{"formula": "InGaZnO4 in a low-density amorphous state at 4.75 g/cm³", "case": "O atom (bonded to 2 In and 1 Zn; 3.71 Å from the defect) at interstitial H (charge -1; as a hydroxyl; nearest metals Ga at 2.3 Å, In at 2.6 Å, Zn at 3.0 Å, Ga at 3.1 Å and In at 3.1 Å)", "xc": "HSE06 on r2SCAN geometries", "remark": "such values missed their lab check; a learned potential made the glass; metals trap two of the electrons, and in HSE06 such forms are almost never as stable as charge +1; the sign means little, as η is near 1", "C_Q(¹⁷O) [MHz]": -5.78}